Crystal	Space group	Case	Method	Result
Be2Li2O3	Cmc21	-	DFT-HSE06	theoretical minimum direct energy gap 8.18 eV
Ti5Ni3GeO15	P21	-	r²SCAN+U	E_f -2.6 eV atom⁻¹
molybdenum monocarbide	P42mc	(001) surface	DFT-r2SCAN	γ_surf 3.3 J m⁻²
Bi7Na8SbO24	R3	-	DFT-HSE06	theoretical bandgap 2.9 eV
Os3Nd2CaSi9	I4mm	-	DFT-r2SCAN	mass density 7.17 g cm⁻³; formation energy with respect to competing phases 51 meV/atom; total density of states (TDOS) at EF 0.31 per eV per atom
ordered Hg0.25Zn0.75O	Pmn21	-	DFT-r2SCAN	incompressibility 134 GPa
Ga2InTi3	Pmma	-	DFT-r2SCAN	mass density 6.61 g cm⁻³; formation energy with respect to competing phases 42 meV/atom; cohesive energy Ec 4.10 eV atom⁻¹; total density of states (TDOS) at EF 0.53 per eV per atom
silicon carbide	P3m1	V_Si^0, Si-rich	DFT-r2SCAN	ΔEf 5.0 eV